[r2SCAN] Al₂WN₃ (P3m1): ρ = 7.39 g/cm^3, E_compound − E_competing phases = 362 meV/atom, cohesive energy of the solid = 5.81 eV per atom, density of states at the Fermi level = 0.19 per eV per atom
[r2SCAN+rVV10] VWReB₆ (R-3m): net magnetic moment μ = 0.00 μB/atom
[r2SCAN+U] FeGaRh₂O₆ (R3): G = 83 GPa, Young's modulus E = 222 GPa
[Boltzmann equation in r2SCAN, with Mg's mass set to 65.4] ordered Mg₀.₅Zn₀.₅O (P3m1), temperature: 300, grain: 20, mass of: Mg, mass: 65.4: Tr(κ_ph)/3 at T = 300 K from the phonon Boltzmann equation at the r2SCAN level, with one atomic species assigned a different mass = 48.57 W/m·K, largest principal value of the r2SCAN BTE lattice thermal conductivity tensor at 300 K with the mass of one element artificially altered = 49.96 W/m·K, κ_lat along the lowest-conductivity axis (T = 300 K, BTE, r²SCAN, mass of one atomic species changed) = 45.78 W/m·K, lattice thermal conductivity anisotropy κ_max/κ_min at 300 K with one element's mass changed (BTE, r2SCAN) = 1.09, isotopically pure average lattice thermal conductivity at 300 K (r2SCAN, BTE, one element's mass changed) = 55.04 W/m·K, mean phonon Γ/ω at 300 K (r2SCAN BTE, atomic mass of one species altered) = 0.74 %
[r2SCAN+rVV10] Cs₂PbMgTe₄ (001) (Fddd): surface energy σ = 0.12 J m-2
[r2SCAN+U] TiW₃O₈ (Pm): net magnetic moment μ = 0.00 μB/atom
[r2SCAN] Hf₃CN (01-15) (R3m): surface energy σ = 1.82 J m-2
[r2SCAN] VBO4 (I-4): r2SCAN electronic dielectric constant = 3.43
[AMSET without the carriers' screening of phonons (r2SCAN's bands fitted to HSE06's, with spin-orbit coupling)] RaTaNbSe4 (Pbcm): ratio of POP to total scattering rate for holes in the pristine crystal at T = 600 K = 96 %, best-to-worst-axis S²σ ratio at 600 K from AMSET, at the hole concentration that maximises the best-axis S²σ = 2.2, (S²σ)_max for hole doping along the highest-PF axis (AMSET, T = 600 K) = 19.3 μW/(cm K²), hole conductivity σ_p from AMSET (10¹⁹ holes/cm³, 600 K) = 48 S/cm, hole mobility at p = 10¹⁹ cm⁻³ and 600 K (AMSET) = 30 cm2/V·s
[B3LYP] Li₂ZnAl₂(CN₂)₅ (C222₁): ε_∞ = 3.54, minimum optical phonon frequency at q = 0 = 64 cm-1, maximum zone-center phonon frequency with LO-TO splitting = 2306 cm-1
[HSE06] Be₂SiTe₄ (I-42m): calculated direct band gap = 1.82 eV
[r2SCAN, intrinsic part, bands filled at 300 K] WRh₂ (Cmcm): r2SCAN SHC = -90 ħ/e S/cm, collinear spin Hall conductivity from r2SCAN with spins parallel to the spin current = 450 ħ/e S/cm
[PBEsol] CoCuBe₄ (F-43m): calculated band gap = 0.00 eV
[r2SCAN] AcAg₂Cd (Fm-3m): enthalpy of formation = -0.21 eV per atom
[HSE06] ReRu₂IrSi₆ (Pbcn): calculated band gap = 0.80 eV
[r2SCAN+rVV10] AgInGeSe4 (I-4): bulk elastic modulus = 37 GPa
[HSE06] K₂AgGaAs₂ (Ibam), temperature: 300: HSE06 lattice thermal conductivity κ_lat in the c direction at 300 K from the phonon Boltzmann equation = 1.08 W/m·K
[HSEsol] TeSeO4 (Ima2): calculated band gap = 4.22 eV
[r2SCAN+rVV10] Ga₃OCl₅ (P-1): bulk elastic modulus = 11 GPa
[r2SCAN] TiBeB (Imma): atomic volume = 9.8 A^3/atom
[r2SCAN] CaScAsF2 (P63mc): ε_∞ = 5.99, minimum optical phonon frequency at q = 0 = 71 cm-1, maximum zone-center phonon frequency with LO-TO splitting = 467 cm-1, lowest polar phonon frequency = 125 cm-1, static birefringence = 1.44
[an independent-particle absorption spectrum (r2SCAN, shifted to HSE06's gap)] HgIn₂Se₂ (P-3m1): calculated optical absorption edge minus bandgap = 0.07 eV, birefringence (λ = 589 nm) = 0.161, RI at 589 nm = 3.31
[AMSET without the carriers' screening of phonons (r2SCAN's bands fitted to HSE06's, with spin-orbit coupling)] alpha-germanium monotelluride (R3m): S (AMSET, p = 10¹⁹ cm⁻³, T = 300 K) = 249 μV/K, polar optical phonon scattering rate of holes in the pure crystal at 300 K = 14.9 per ps
[derived from AMSET without the carriers' screening of phonons (r2SCAN's bands fitted to HSE06's, with spin-orbit coupling), and from the phonons' Boltzmann equation (r2SCAN)] Ba₂ZnN₂ (I4/mmm): maximum n-type thermoelectric figure of merit at 300 K using the computed κ_L = 0.03